ωB97M-V//ωB97X-D3(BJ) run on gaseous LaH(OMe)2, name: hydridodimethoxolanthanum finished: La 6s character of the excess-electron orbital in the relaxed anion = 40 %, La 5d character of the excess-electron orbital in the relaxed anion = 21 %, weight of the relaxed anion's excess-electron orbital outside the span of the occupied free-atom shells = 36 %, r_rms (added-electron orbital, anion at its optimized geometry) = 3.2 Å